DFT results

Task: estimate the SevenNet-0 (machine-learned potential) result for the (100) surface of Hf4CN [Cmmm] (7.6 Å film).
Answer: γ_surf 1.9 J m-2